Calculated properties

Calculations on a near-interface Si dangling bond (Ge, O and Si back bonds) with extra S in HfO₂/SiO₂/Si₀.₇₅Ge₀.₂₅(001) (Si₀.₇₅Ge₀.₂₅ strained to Si) (d = 0.6 Å into Si₀.₇₅Ge₀.₂₅, measured from interface 1 (SiO₂ on the upper (001) face of Si₀.₇₅Ge₀.₂₅)) with HSE06 (remark: one site in one model; this method missed its lab check) yield an isotropic hyperfine coupling constant A_iso of the 33S nucleus with the most spin density, charge state 0 of 10.1 MHz.